Calculated properties

At the r2SCAN0 level, K2Li2ThO4 in C2/m shows a volume of 16 Å³/atom.